Computed values

hybrid DFT (HSE06) predicts that a (110)-oriented surface of ClFeO2Sr (space group C2/m, No. 12) (10.8 Å thick film) (remark: not the ground state) has a net magnetic moment μ of 1.00 Bohr magnetons per atom.
MACE-MPA-0 (machine-learned potential) predicts that CoRu3V4 (space group P4/mmm, No. 123) has a cell volume per atom of 13.2 Å3/atom.
DFT (r2SCAN) predicts that germanium substituting for silicon (Ge(Si)) (site 1 of 3) in Co3Si5Zr2 (space group C2/c, No. 15) (1/20 substitution) has a substitution energy of 0.72 eV.
MS-PBEl predicts that Ca8Zn3CdSi4 (space group Pm-3m) (remark: doubtful: it includes the strain energy of another functional's geometry) has a ΔE_mix vs. Fm-3m Ca2ZnSi and Fm-3m Ca2CdSi of 0.370 meV atom⁻¹.
PET-MAD-S 1.6 (machine-learned potential) gives a (11-20)-oriented surface of ordered CdS0.5Te0.5 (space group R3m, No. 160) (4.4 Å thick film) an E_surf of 0.25 J/m².
DFT (LDA) predicts that a 2D form of MoNbS3Se (space group Pm, No. 6) (1 ML) (remark: doubtful: it includes the strain energy of another functional's geometry) has a formation energy per atom of -0.98 eV atom⁻¹.
hybrid DFT (HSE06) predicts that a (110)-oriented film of SnZr8 (approximately 14 Å thick, {100} in cubic notation, with hafnium replacing the outermost zirconium) has a work function φ of 3.87 eV.
BEEF-vdW gives AgCu2Ga2 (space group P4/mbm) an electronic DOS in a window of about ±0.4 eV centered on the Fermi energy of 0.214 states/eV per atom.